## monoclinic sodium cobalt oxide (Na7Co2O6) in #15
optB86b-vdW results
ΔH_f: -1.36 eV per atom

## jamesonite (Pb4FeSb6S14)
MS2 results
ΔH_f: -0.38 eV per atom